{"formula": "Nb₅Fe", "sg": "P4/mmm, No. 123", "case": "(001) plane strained biaxially by +0.8%", "xc": "DFT-LDA", "near-Fermi-level density of states (DOS, window half-width ≈ 0.2 eV) [states/eV per atom]": 0.959, "spin polarization near the Fermi level [%]": 1.13, "max. atomic spin moment m_s [μB]": 0.583, "strain energy [meV atom⁻¹]": 2.056, "average in-plane stress (tensile positive) [GPa]": 2.479}
{"formula": "Sn₂OFBr", "sg": "Cmme, No. 67", "xc": "SevenNet-l3i5+D3(BJ) (machine-learned potential)", "volume [A^3/atom]": 20.1}